First-principles data

We ran PET-MAD-S 1.6 (machine-learned potential) on Pt4Ta3Nb (I4/mmm) and found that its lowest ω_opt(Γ) (< 0 if imaginary) is 65.46 1/cm.

When rhombohedral SiGe (R-3m) is calculated with Tersoff (force field), the cell volume per atom is 21.3 Å³ per atom.

We ran PET-OMAD-S (machine-learned potential) on Mg3Ca (Pm-3m) and found that its G_H is 16.66 GPa, its isotropic Young's modulus in the Voigt–Reuss–Hill (VRH) scheme is 42.02 GPa, its second-order elastic constant C11 is 40.25 GPa, its second-order elastic constant C12 is 23.82 GPa, its second-order elastic constant C44 is 26.66 GPa and its Voigt-Reuss-Hill Poisson ratio ν_VRH is 0.261.

When monoclinic Rb2PdF2IBr (Pm) is calculated with r2SCAN, the enthalpy of formation is -1.84 eV per atom.

We ran HSE06 on Ca2PtH4 (I4/mmm) and found that its effective mass of electrons is 0.19 mₑ.

We ran r2SCAN on tetragonal YPtZnAl2 (I4mm) and found that its ab-plane electron-phonon resistivity at 300 K is 17.03 micro-ohm cm, its e-ph resistivity at 300 K (I ∥ c) is 22.07 micro-ohm cm, its e-ph coupling constant is 0.483 and its electron mean free path at 300 K is 6.747 nm.

When 3C-silicon carbide (-0.5% biaxial strain parallel to (111)) is calculated with MACE-MPA-0 (machine-learned potential), the lowest ω_opt(Γ) (< 0 if imaginary) is 748.8 1/cm.

When HfTiNbC3 (I4mm) is calculated with PBEsol, the K_0 is 276 GPa.

As measured, Li (Im-3m) has a resistivity of 8.55 μΩ cm (273 K, conductivity). When Li (Im-3m) is calculated with PBEsol, the electron-phonon resistivity at 300 K is 11.1 micro-ohm cm.

When Mg2SnS3O (Cm) (+5.4% shear strain between [001] and [010]) is calculated with HSE06, the average nearest-neighbor distance is 2.230 angstrom, the minimum first-shell coordination distance d_min of Sn is 2.152 angstrom and the distance from Sn to its farthest first-shell neighbor is 2.218 angstrom.

When trigonal CaRhO6Cl (P312) is calculated with r2SCAN, the cell volume per atom is 11.6 Å³ per atom.

We ran PBEsol on Sc2TiSiC (P4/mmm) (on the lattice of Sc2TiGaC) and found that its lowest ω_opt(Γ) (< 0 if imaginary) is 123.7 1/cm.